DFT results

We ran DFT-HSE06 on Rh substituting for Ga in IGZO (InGaZnO4) (space group P2/m, No. 10) (ordered cation arrangement, net magnetization 0 μB (q = +2), 1 μB (q = +1)) (remark: such values missed their lab check) and found that its E(q = +2, R_eq of q = +1) − E(q = +2, R_eq of q = +2) is 1.01 eV, its Huang–Rhys factor in charge state +2, starting from the geometry of charge state +1 is 27, its effective phonon frequency ħΩ for charge state +2 in the +2/+1 configuration coordinate diagram is 32 meV, its E(q = +1, R_eq of q = +2) − E(q = +1, R_eq of q = +1) is 1.20 eV, its Huang–Rhys factor in charge state +1, starting from the geometry of charge state +2 is 31 and its effective phonon frequency ħΩ for charge state +1 in the +2/+1 configuration coordinate diagram is 35 meV. We ran DD-r2SCAN on a complex of a substitutional Pt dopant and interstitial Na in diamond cubic silicon (space group Fd-3m, No. 227) (total magnetic moment 0 μB for q = +1 and 1 μB for q = 0) (remark: the spin is unsure; such values missed their lab check) and found that its E(q = +1, R_eq of q = 0) − E(q = +1, R_eq of q = +1) is 0.14 eV, its Huang–Rhys factor in charge state +1, starting from the geometry of charge state 0 is 7.4, its effective phonon frequency ħΩ for charge state +1 in the +1/0 configuration coordinate diagram is 20 meV, its E(q = 0, R_eq of q = +1) − E(q = 0, R_eq of q = 0) is 0.14 eV, its Huang–Rhys factor in charge state 0, starting from the geometry of charge state +1 is 10 and its effective phonon frequency ħΩ for charge state 0 in the +1/0 configuration coordinate diagram is 13 meV.